Relaxed structures from a DFT study of S on O's site near the interface of amorphous HfO2 on monolayer MoS2

They can include metastable forms and reference structures, such as a clean host or a free molecule. Learned potentials proposed many of the starting structures, and made any amorphous part.

A periodic cell (H8Hf46Mo16O95S33, charge +3, net moment 1 μB), relaxed in r2SCAN+rVV10:
198
Lattice="12.6898 0 0 0 10.9897 0 0 0 19.6023" pbc="T T T"
S 7.989 1.464 1.517
S 11.231 1.465 1.507
S 0.147 4.195 1.532
S 9.617 4.186 1.502
S 7.989 6.933 1.544
S 11.227 6.921 1.46
S 9.616 9.715 1.46
S 1.727 1.477 1.571
S 4.843 1.465 1.609
S 3.301 4.213 1.631
S 6.412 4.214 1.578
S 1.749 6.944 1.578
S 4.849 6.973 1.649
S 0.222 9.716 1.567
S 3.324 9.696 1.614
S 6.421 9.708 1.588
Mo 9.619 0.547 3.031
Mo 9.625 6.032 3.034
Mo 11.211 8.766 2.993
Mo 6.449 0.546 3.132
Mo 0.112 0.572 3.091
Mo 1.7 3.287 3.149
Mo 8.034 3.297 3.075
Mo 11.209 3.295 3.065
Mo 0.112 6.037 3.073
Mo 6.45 6.036 3.147
Mo 1.751 8.755 3.144
Mo 8.043 8.786 3.068
Mo 3.274 0.542 3.169
Mo 4.873 3.288 3.175
Mo 3.287 6.035 3.189
Mo 4.881 8.79 3.19
S 8.067 1.47 4.629
S 11.163 1.46 4.613
S 0.071 4.219 4.643
S 9.631 4.223 4.616
S 8.081 6.963 4.641
S 11.189 6.96 4.563
S 0.086 9.68 4.581
S 9.663 9.688 4.554
S 4.878 1.449 4.718
S 1.657 1.453 4.67
S 3.282 4.195 4.738
S 6.495 4.201 4.692
S 1.663 6.929 4.703
S 4.893 6.947 4.738
S 3.281 9.694 4.731
S 6.511 9.703 4.696
H 9.035 10.112 6.709
H 11.079 7.411 7.106
O 2.396 1.994 7.183
H 9 3.374 7.166
O 11.789 10.635 7.247
O 11.988 2.576 7.324
H 6.224 5.394 7.404
O 12.002 7.483 7.38
O 9.061 10.827 7.354
O 6.616 6.279 7.519
O 3.555 6.625 7.513
Hf 10.661 1.192 7.618
O 1.495 4.741 7.569
O 5.244 3.858 7.731
O 4.205 9.772 7.817
O 8.911 2.777 7.929
O 1.804 9.742 7.94
Hf 3.509 4.739 8.172
Hf 2.99 0.473 8.31
O 5.058 1.064 8.254
Hf 0.966 2.833 8.324
O 10.935 4.942 8.361
O 7.459 8.989 8.438
Hf 12.555 9.266 8.393
Hf 0.009 5.798 8.534
Hf 6.468 2.561 8.642
Hf 3.163 8.176 8.605
Hf 5.871 10.201 8.844
O 1.207 7.473 9.024
Hf 7.082 7.073 9.212
O 7.406 0.67 9.267
O 0.924 1.082 9.269
O 8.976 6.381 9.378
O 10.574 8.828 9.366
Hf 8.989 10.07 9.409
O 10.401 0.699 9.509
O 2.907 3.181 9.49
O 7.383 4.306 9.55
Hf 9.5 4.353 9.6
O 5.179 8.062 9.553
O 0.574 4.236 9.928
O 3.519 5.594 10.048
O 3.04 0.169 10.313
O 0.332 9.661 10.348
O 12.064 6.525 10.392
O 5.837 2.509 10.52
O 11.034 3.146 10.591
O 2.942 8.264 10.755
O 8.309 8.542 10.806
O 5.683 10.559 10.78
Hf 10.063 7.329 10.851
O 6.387 6.195 11.027
O 8.467 2.622 11.114
Hf 0.804 7.867 11.137
Hf 1.039 0.481 11.17
Hf 2.695 4.035 11.306
Hf 4.497 6.906 11.284
O 8.787 10.912 11.349
Hf 6.993 1.05 11.435
Hf 10.204 1.546 11.401
O 10.136 5.319 11.353
Hf 6.699 4.153 11.518
Hf 12.066 4.672 11.592
Hf 3.922 10.15 11.83
O 1.351 5.545 11.921
O 1.581 2.336 12.014
O 11.509 8.245 12.05
O 4.689 4.323 12.168
O 11.944 0.704 12.296
O 5.109 8.561 12.446
O 1.966 10.24 12.476
Hf 8.132 9.284 12.752
O 9.149 7.385 12.908
O 8.062 4.673 13.004
O 1.359 7.909 13.034
O 4.41 0.551 13.085
O 6.698 2.438 13.067
O 3.611 6.56 13.138
O 7.024 10.883 13.196
O 9.707 1.624 13.437
O 12.142 3.645 13.36
O 2.583 4.063 13.601
O 12.082 6.181 13.665
O 9.794 9.806 13.652
Hf 10.97 7.927 13.903
Hf 1.127 2.652 14.048
Hf 1.661 6.107 13.98
O 5.873 5.934 14.143
Hf 11.106 0.29 14.198
Hf 8.377 3.021 14.257
Hf 4.465 4.479 14.327
Hf 7.901 6.282 14.331
Hf 4.911 7.753 14.311
O 7.037 8.281 14.319
Hf 5.769 0.891 14.448
Hf 1.497 9.461 14.356
O 12.138 9.504 14.509
O 1.552 0.592 14.574
O 3.446 9.132 14.849
O 4.672 2.551 15.069
O 9.845 6.312 15.096
Hf 11.419 4.907 15.208
O 12.306 1.825 15.314
O 0.775 4.631 15.351
O 3.297 5.808 15.446
O 1.256 7.556 15.404
O 10.062 3.334 15.474
O 7.686 4.517 15.495
O 7.462 1.76 15.588
O 5.657 10.322 15.716
O 2.141 2.679 16.071
O 9.152 8.95 16.113
O 10.697 0.244 16.198
O 5.144 7.813 16.335
O 7.658 6.886 16.418
O 11.752 6.691 16.458
Hf 1.33 0.814 16.582
O 5.135 4.507 16.601
Hf 7.004 8.91 16.602
O 1.372 9.778 16.605
Hf 3.848 9.527 16.844
Hf 11.034 2.238 16.957
Hf 4.13 2.61 17.044
O 3.287 0.577 17.144
Hf 9.837 7.236 17.062
O 11.701 4.178 17.205
Hf 0.643 7.788 17.236
Hf 1.06 4.021 17.288
Hf 7.034 5.101 17.307
Hf 3.642 6.035 17.406
O 7.767 10.632 17.535
Hf 7.533 1.671 17.581
Hf 9.769 10.208 17.64
O 2.907 7.952 17.707
O 0.249 2.033 17.847
O 1.431 5.967 17.795
O 11.129 8.671 17.861
O 5.608 1.735 17.971
O 3.053 4.056 18.054
O 9.636 1.351 18.157
O 7.72 3.527 18.214
O 9.034 5.72 18.195
O 5.495 9.343 18.194
O 8.477 8.401 18.377
O 5.502 6.149 18.489
H 9.447 4.952 18.607
H 5.764 10.138 18.674
H 5.653 7.031 18.86
H 8.257 8.031 19.241
S 0.642 9.897 19.25

A periodic cell (H8Hf46Mo16O95S33, charge +4), relaxed in r2SCAN+rVV10:
198
Lattice="12.6898 0 0 0 10.9897 0 0 0 19.6023" pbc="T T T"
S 8.018 1.458 1.545
S 11.264 1.457 1.545
S 9.644 4.183 1.527
S 11.252 6.925 1.493
S 9.646 9.705 1.492
S 1.75 1.474 1.617
S 4.864 1.46 1.641
S 0.174 4.193 1.572
S 6.436 4.21 1.601
S 1.769 6.943 1.615
S 8.016 6.931 1.567
S 0.239 9.718 1.612
S 6.444 9.702 1.613
S 3.321 4.209 1.665
S 4.873 6.97 1.674
S 3.344 9.696 1.653
Mo 11.235 8.763 3.035
Mo 9.644 0.539 3.059
Mo 0.134 0.573 3.147
Mo 8.057 3.295 3.096
Mo 11.232 3.295 3.096
Mo 0.128 6.035 3.108
Mo 9.647 6.029 3.058
Mo 8.066 8.782 3.093
Mo 3.303 0.546 3.216
Mo 6.476 0.541 3.157
Mo 1.727 3.284 3.195
Mo 4.899 3.287 3.202
Mo 3.316 6.034 3.219
Mo 6.476 6.032 3.169
Mo 1.773 8.746 3.187
Mo 4.904 8.785 3.219
S 8.092 1.469 4.65
S 11.176 1.462 4.643
S 9.65 4.222 4.64
S 11.206 6.952 4.592
S 0.107 9.675 4.617
S 9.68 9.684 4.585
S 1.7 1.462 4.71
S 4.917 1.451 4.746
S 0.089 4.219 4.675
S 6.524 4.2 4.713
S 1.69 6.918 4.736
S 8.103 6.959 4.664
S 6.538 9.7 4.72
S 3.316 4.198 4.767
S 4.924 6.941 4.762
S 3.312 9.685 4.759
H 9.055 10.111 6.72
O 2.361 1.977 7.118
H 9.017 3.376 7.165
H 11.031 7.407 7.161
O 11.774 10.633 7.227
O 11.983 2.577 7.304
H 6.225 5.393 7.403
O 11.971 7.482 7.372
O 9.052 10.839 7.351
O 1.486 4.742 7.549
O 6.608 6.284 7.503
O 3.542 6.638 7.482
Hf 10.653 1.195 7.631
O 5.235 3.861 7.707
O 4.191 9.776 7.809
O 8.921 2.774 7.923
O 1.792 9.745 7.92
Hf 3.505 4.752 8.147
O 5.039 1.069 8.237
Hf 2.977 0.469 8.3
Hf 0.948 2.842 8.321
O 10.93 4.942 8.349
O 7.447 8.996 8.429
Hf 12.541 9.266 8.383
Hf 0 5.803 8.524
Hf 6.454 2.562 8.637
Hf 3.153 8.178 8.598
Hf 5.86 10.205 8.837
O 1.194 7.48 9.003
O 0.919 1.083 9.248
Hf 7.071 7.079 9.202
O 7.392 0.677 9.255
O 2.896 3.163 9.437
O 8.966 6.381 9.365
O 10.561 8.828 9.35
Hf 8.977 10.071 9.408
O 10.405 0.689 9.513
O 7.371 4.304 9.534
O 5.164 8.06 9.54
Hf 9.489 4.355 9.591
O 0.572 4.233 9.914
O 3.507 5.585 10.021
O 3.029 0.156 10.294
O 0.321 9.661 10.331
O 12.058 6.523 10.381
O 5.82 2.513 10.511
O 11.027 3.147 10.574
O 2.93 8.25 10.745
Hf 10.052 7.328 10.842
O 8.299 8.543 10.796
O 5.674 10.562 10.771
O 6.379 6.198 11.012
O 8.456 2.627 11.102
Hf 0.794 7.867 11.127
Hf 1.026 0.475 11.157
Hf 2.679 4.025 11.282
O 10.127 5.319 11.343
Hf 4.484 6.892 11.281
O 8.774 10.918 11.341
Hf 6.981 1.055 11.431
Hf 10.194 1.552 11.398
Hf 6.69 4.158 11.508
Hf 12.055 4.671 11.585
Hf 3.915 10.145 11.82
O 1.349 5.54 11.903
O 1.577 2.333 11.989
O 11.5 8.247 12.033
O 4.674 4.348 12.143
O 11.937 0.706 12.284
O 5.1 8.554 12.43
O 1.954 10.234 12.459
Hf 8.122 9.286 12.745
O 9.14 7.386 12.897
O 8.05 4.676 12.998
O 1.344 7.905 13.024
O 4.4 0.547 13.074
O 6.684 2.444 13.057
O 3.602 6.565 13.141
O 7.015 10.886 13.189
O 12.136 3.638 13.342
O 9.697 1.627 13.429
O 2.577 4.058 13.573
O 12.071 6.175 13.648
O 9.786 9.805 13.641
Hf 10.963 7.927 13.887
Hf 1.122 2.649 14.031
Hf 1.653 6.101 13.967
O 5.864 5.936 14.139
Hf 11.098 0.29 14.187
Hf 8.367 3.025 14.251
Hf 4.455 4.482 14.315
Hf 7.894 6.284 14.326
Hf 4.908 7.76 14.304
O 7.031 8.284 14.313
Hf 1.489 9.46 14.344
Hf 5.757 0.891 14.44
O 12.13 9.504 14.499
O 1.55 0.589 14.557
O 3.436 9.132 14.843
O 4.669 2.556 15.061
O 9.839 6.321 15.09
Hf 11.41 4.909 15.2
O 12.305 1.821 15.303
O 0.766 4.626 15.332
O 3.28 5.787 15.443
O 1.251 7.553 15.392
O 10.057 3.336 15.466
O 7.683 4.522 15.494
O 7.451 1.763 15.579
O 5.651 10.32 15.709
O 2.141 2.681 16.055
O 9.143 8.955 16.11
O 10.678 0.252 16.182
O 5.134 7.811 16.331
O 7.652 6.892 16.419
O 11.747 6.686 16.453
Hf 1.331 0.816 16.564
O 5.132 4.51 16.604
Hf 6.999 8.915 16.596
O 1.353 9.78 16.607
Hf 3.842 9.525 16.838
Hf 11.033 2.238 16.946
Hf 4.127 2.612 17.039
O 3.285 0.576 17.135
Hf 9.835 7.241 17.055
O 11.7 4.175 17.197
Hf 0.64 7.786 17.219
Hf 1.059 4.019 17.27
Hf 7.027 5.107 17.306
Hf 3.635 6.033 17.399
O 7.759 10.637 17.535
Hf 7.529 1.678 17.57
Hf 9.765 10.214 17.627
O 2.897 7.954 17.707
O 0.249 2.026 17.836
O 1.427 5.964 17.785
O 11.14 8.684 17.846
O 5.605 1.737 17.971
O 3.047 4.051 18.054
O 9.636 1.354 18.156
O 7.713 3.532 18.218
O 9.039 5.726 18.196
O 5.491 9.345 18.194
O 8.489 8.408 18.381
O 5.493 6.159 18.498
H 9.46 4.94 18.563
H 5.763 10.152 18.652
H 5.643 7.059 18.823
H 8.272 8.042 19.246
S 0.614 9.898 19.297

A periodic cell (H8Hf46Mo16O95S33, charge +3, net moment 1 μB), relaxed in r2SCAN+rVV10:
198
Lattice="12.6898 0 0 0 10.9897 0 0 0 19.6023" pbc="T T T"
S 7.558 6.856 1.541
S 1.205 1.349 1.601
S 4.372 1.352 1.578
S 7.554 1.36 1.565
S 10.741 1.36 1.618
S 2.789 4.084 1.6
S 5.964 4.097 1.552
S 9.161 4.089 1.58
S 12.332 4.086 1.593
S 1.222 6.835 1.573
S 10.749 6.82 1.582
S 4.366 6.854 1.574
S 2.8 9.604 1.576
S 5.96 9.61 1.588
S 9.127 9.648 1.601
S 12.326 9.595 1.594
Mo 2.792 0.437 3.146
Mo 5.964 0.447 3.132
Mo 4.392 3.181 3.132
Mo 7.552 3.193 3.113
Mo 2.805 5.925 3.136
Mo 5.975 5.938 3.1
Mo 9.132 5.935 3.11
Mo 12.334 5.924 3.137
Mo 1.222 8.668 3.127
Mo 4.382 8.681 3.131
Mo 7.544 8.678 3.112
Mo 10.734 8.676 3.116
Mo 12.321 0.42 3.154
Mo 9.129 0.459 3.151
Mo 1.216 3.173 3.168
Mo 10.738 3.198 3.158
S 9.133 9.572 4.646
S 1.204 1.33 4.707
S 4.387 1.354 4.693
S 7.535 1.376 4.694
S 10.716 1.354 4.706
S 2.826 4.099 4.701
S 5.981 4.119 4.663
S 9.127 4.12 4.684
S 12.323 4.117 4.707
S 1.232 6.84 4.691
S 4.407 6.845 4.669
S 10.714 6.841 4.66
S 7.552 6.853 4.66
S 2.801 9.583 4.69
S 5.973 9.596 4.687
S 12.324 9.559 4.671
H 9.038 10.137 6.703
H 11.245 7.452 6.999
H 9.055 3.384 7.141
O 2.522 2.038 7.178
O 12.086 2.587 7.3
O 11.924 10.687 7.27
H 6.321 5.391 7.417
O 12.142 7.525 7.352
O 9.185 10.812 7.378
O 6.731 6.269 7.534
Hf 10.75 1.213 7.577
O 1.615 4.768 7.562
O 3.668 6.626 7.576
O 5.365 3.877 7.771
O 4.337 9.811 7.784
O 8.989 2.802 7.92
O 1.931 9.791 7.941
O 5.213 1.091 8.237
Hf 3.623 4.735 8.213
Hf 3.133 0.529 8.289
Hf 1.068 2.855 8.284
O 11.054 4.977 8.325
O 7.607 8.982 8.442
Hf 12.683 9.302 8.38
Hf 0.133 5.83 8.511
Hf 6.621 2.582 8.632
Hf 3.28 8.233 8.574
Hf 6.016 10.211 8.807
O 1.329 7.511 9.018
Hf 7.235 7.061 9.208
O 7.546 0.671 9.271
O 1.056 1.119 9.257
O 9.135 6.407 9.388
O 10.733 8.836 9.39
Hf 9.138 10.064 9.404
O 10.507 0.715 9.485
O 3.017 3.194 9.53
O 5.33 8.089 9.517
O 7.524 4.353 9.551
Hf 9.645 4.376 9.574
O 0.646 4.26 9.863
O 3.7 5.567 10.104
O 3.185 0.213 10.301
O 0.47 9.705 10.343
O 12.221 6.539 10.41
O 5.996 2.524 10.516
O 11.169 3.158 10.56
O 3.088 8.316 10.709
O 5.818 10.564 10.746
O 8.466 8.534 10.823
Hf 10.227 7.333 10.871
O 6.526 6.204 11.038
Hf 1.183 0.532 11.144
O 8.599 2.636 11.078
Hf 0.94 7.922 11.113
Hf 4.658 6.984 11.216
O 10.295 5.322 11.347
Hf 7.137 1.044 11.406
Hf 10.34 1.561 11.359
Hf 2.936 4.021 11.359
O 8.935 10.91 11.35
Hf 6.877 4.155 11.519
Hf 12.233 4.662 11.55
Hf 4.072 10.198 11.815
O 1.51 5.475 11.928
O 1.73 2.363 12.037
O 11.672 8.279 12.076
O 4.892 4.22 12.228
O 12.08 0.746 12.261
O 5.267 8.588 12.432
O 2.115 10.288 12.452
Hf 8.3 9.294 12.741
O 9.332 7.39 12.941
O 4.575 0.636 13.025
O 8.245 4.675 13.029
O 1.568 7.926 12.986
O 6.893 2.431 13.073
O 3.797 6.519 13.056
O 7.157 10.867 13.171
O 9.835 1.651 13.389
O 12.28 3.651 13.382
O 2.769 4.059 13.637
O 12.268 6.234 13.69
O 9.947 9.802 13.684
Hf 1.845 6.114 13.931
Hf 11.156 7.97 13.938
Hf 1.312 2.653 14.066
O 6.078 5.927 14.138
Hf 11.231 0.331 14.168
Hf 8.547 3.018 14.288
Hf 4.65 4.484 14.337
Hf 8.092 6.275 14.336
Hf 5.053 7.715 14.258
O 7.225 8.298 14.334
Hf 1.692 9.509 14.314
Hf 5.932 0.956 14.395
O 12.323 9.578 14.537
O 1.765 0.638 14.58
O 3.667 9.171 14.744
O 4.842 2.569 15.089
Hf 11.597 4.854 15.109
O 10.051 6.282 15.12
O 0.95 4.674 15.32
O 1.431 7.58 15.331
O 12.486 1.762 15.375
O 10.251 3.311 15.436
O 3.518 5.908 15.404
O 7.896 4.561 15.537
O 7.606 1.77 15.615
O 5.847 10.412 15.704
O 10.505 0.414 16.031
O 2.308 2.718 16.072
O 5.334 7.873 16.258
O 9.412 8.907 16.265
O 7.836 6.954 16.524
Hf 7.148 8.988 16.475
O 1.806 9.79 16.498
Hf 1.509 0.844 16.616
O 5.301 4.537 16.588
O 11.882 6.989 16.668
Hf 4.028 9.58 16.763
Hf 11.223 2.268 16.973
Hf 4.294 2.612 17.066
O 11.843 4.263 17.107
Hf 9.946 7.122 17.096
O 3.473 0.628 17.167
Hf 1.01 7.876 17.174
Hf 1.243 4.09 17.267
Hf 7.168 5.103 17.338
Hf 3.84 6.047 17.4
Hf 7.665 1.639 17.61
Hf 10.015 10.353 17.643
O 3.145 7.997 17.714
O 7.996 10.53 17.67
O 1.671 6.018 17.772
O 12.171 9.298 17.834
O 0.472 2.262 17.897
O 5.745 1.706 18
O 3.246 4.093 18.037
O 9.741 1.46 18.147
O 5.72 9.312 18.113
O 7.768 3.497 18.226
O 9.117 5.67 18.267
S 12.542 10.819 18.378
O 5.67 6.21 18.477
O 9.825 8.455 18.689
H 5.985 10.045 18.683
H 9.472 4.919 18.757
H 5.832 7.101 18.825
H 10.23 8.194 19.526

A periodic cell (H8Hf46Mo16O95S33, charge +2), relaxed in r2SCAN+rVV10:
198
Lattice="12.6898 0 0 0 10.9897 0 0 0 19.6023" pbc="T T T"
S 7.517 1.333 1.528
S 5.916 4.074 1.524
S 4.313 6.835 1.547
S 7.518 6.831 1.515
S 1.158 1.335 1.6
S 4.314 1.331 1.554
S 10.712 1.334 1.605
S 2.733 4.068 1.583
S 9.133 4.07 1.557
S 12.291 4.072 1.583
S 1.17 6.829 1.564
S 10.71 6.817 1.56
S 2.741 9.586 1.557
S 5.911 9.59 1.556
S 9.107 9.596 1.55
S 12.276 9.583 1.626
Mo 2.751 0.417 3.137
Mo 5.921 0.426 3.099
Mo 9.087 0.423 3.118
Mo 4.345 3.162 3.108
Mo 7.513 3.17 3.081
Mo 10.698 3.177 3.147
Mo 2.759 5.909 3.12
Mo 5.929 5.916 3.07
Mo 9.094 5.915 3.091
Mo 12.285 5.911 3.13
Mo 1.179 8.648 3.131
Mo 10.687 8.649 3.114
Mo 4.337 8.665 3.105
Mo 7.502 8.657 3.077
Mo 12.278 0.408 3.168
Mo 1.171 3.159 3.165
S 5.94 4.096 4.635
S 4.366 6.829 4.646
S 7.503 6.835 4.629
S 9.076 9.548 4.624
S 1.169 1.315 4.709
S 4.353 1.335 4.674
S 10.656 1.332 4.699
S 7.492 1.351 4.659
S 2.792 4.086 4.691
S 9.078 4.096 4.663
S 12.277 4.103 4.702
S 1.192 6.818 4.689
S 10.663 6.816 4.659
S 12.279 9.535 4.679
S 2.768 9.565 4.684
S 5.932 9.577 4.657
H 8.995 10.117 6.677
H 11.272 7.432 6.9
H 9 3.36 7.113
O 2.521 2.039 7.189
O 12.048 2.576 7.317
O 12.132 7.511 7.337
O 11.907 10.693 7.276
H 6.299 5.373 7.394
O 9.165 10.77 7.371
Hf 10.708 1.202 7.543
O 6.717 6.242 7.537
O 1.595 4.748 7.559
O 3.659 6.59 7.594
O 5.35 3.851 7.777
O 4.323 9.795 7.779
O 8.948 2.789 7.902
O 1.915 9.778 7.931
O 5.201 1.072 8.238
Hf 3.601 4.696 8.207
Hf 3.118 0.516 8.28
Hf 1.042 2.836 8.274
O 11.028 4.972 8.306
Hf 12.665 9.289 8.347
O 7.592 8.958 8.445
Hf 0.114 5.814 8.489
Hf 6.609 2.563 8.621
Hf 3.264 8.215 8.553
Hf 6.002 10.19 8.796
O 1.313 7.491 9
Hf 7.22 7.037 9.2
O 7.531 0.647 9.271
O 1.049 1.101 9.25
O 9.12 6.392 9.385
O 10.723 8.818 9.385
Hf 9.128 10.041 9.393
O 10.464 0.713 9.464
O 2.993 3.165 9.54
O 7.516 4.331 9.55
O 5.316 8.064 9.504
Hf 9.635 4.362 9.555
O 0.601 4.237 9.833
O 3.7 5.519 10.109
O 3.172 0.193 10.296
O 0.448 9.695 10.314
O 12.216 6.522 10.404
O 5.986 2.503 10.512
O 11.142 3.139 10.553
O 3.074 8.293 10.684
O 5.798 10.541 10.735
O 8.459 8.511 10.824
Hf 10.219 7.313 10.865
O 6.51 6.181 11.034
Hf 1.169 0.508 11.131
O 8.575 2.61 11.087
Hf 0.923 7.922 11.082
Hf 4.639 6.96 11.191
Hf 10.319 1.54 11.348
O 10.286 5.303 11.333
O 8.924 10.884 11.349
Hf 7.119 1.016 11.396
Hf 2.954 3.974 11.373
Hf 6.873 4.133 11.513
Hf 12.229 4.64 11.53
Hf 4.055 10.175 11.808
O 1.517 5.4 11.92
O 1.727 2.319 12.038
O 11.665 8.277 12.063
O 12.056 0.719 12.249
O 4.898 4.182 12.24
O 5.257 8.565 12.402
O 2.094 10.245 12.429
Hf 8.302 9.271 12.739
O 9.338 7.363 12.937
O 1.561 7.876 12.946
O 4.564 0.618 13.012
O 8.236 4.654 13.03
O 3.799 6.484 13.049
O 6.873 2.406 13.077
O 7.144 10.839 13.166
O 9.812 1.622 13.387
O 12.273 3.618 13.358
O 2.776 4.003 13.648
O 12.257 6.198 13.636
O 9.937 9.761 13.717
Hf 1.858 6.075 13.916
Hf 11.175 7.946 13.93
Hf 1.297 2.605 14.062
O 6.079 5.899 14.145
Hf 11.223 0.313 14.157
Hf 5.066 7.693 14.226
Hf 8.515 2.994 14.28
Hf 4.654 4.446 14.346
Hf 8.092 6.263 14.341
O 7.217 8.276 14.306
Hf 1.689 9.445 14.295
Hf 5.92 0.936 14.386
O 12.318 9.561 14.535
O 1.715 0.58 14.573
O 3.684 9.16 14.696
Hf 11.594 4.839 15.048
O 4.81 2.526 15.093
O 10.059 6.296 15.133
O 12.437 1.74 15.334
O 0.937 4.634 15.305
O 1.466 7.537 15.282
O 10.232 3.331 15.374
O 3.514 5.837 15.409
O 7.893 4.547 15.539
O 7.581 1.766 15.642
O 5.829 10.419 15.716
O 10.46 0.427 16.02
O 2.246 2.64 16.075
O 5.348 7.874 16.21
O 9.29 8.947 16.32
O 7.831 6.951 16.503
Hf 7.106 8.989 16.484
O 1.826 9.713 16.461
Hf 1.439 0.75 16.614
O 5.298 4.485 16.605
O 11.88 7.148 16.592
Hf 4.006 9.528 16.737
Hf 11.154 2.305 16.918
Hf 4.244 2.532 17.061
O 11.812 4.295 17.065
Hf 9.956 7.177 17.094
O 3.421 0.574 17.167
Hf 1.088 7.776 17.196
Hf 1.197 4.01 17.255
Hf 7.167 5.109 17.336
Hf 3.833 5.933 17.409
Hf 9.926 10.417 17.64
Hf 7.614 1.655 17.651
O 3.196 7.895 17.663
O 0.338 2.186 17.832
O 1.667 5.918 17.775
O 7.923 10.546 17.754
O 5.705 1.693 18.026
O 3.206 3.996 18.029
O 9.733 1.485 18.139
O 5.683 9.265 18.106
O 7.77 3.513 18.232
O 9.091 5.763 18.286
O 5.657 6.194 18.449
S 12.592 10.65 18.432
O 0.208 9.021 18.534
O 10.406 8.578 18.574
H 5.931 9.966 18.724
H 5.78 7.076 18.832
H 9.45 5.108 18.9
H 11.36 8.556 18.86
